Calculated properties

When the reaction CH3Cl(g) → CH3* + Cl* (dissociative adsorption) at two neighbouring atoms of a step's edge (bare Si and bare Si) on bilayer-stepped 4H-SiC(000-1), otherwise H-saturated (2.62 nm² cell) is calculated with r2SCAN+rVV10, the length of the new C-Si bond in the product is 1.89 Å and the length of the new Cl-Si bond in the product is 2.12 Å.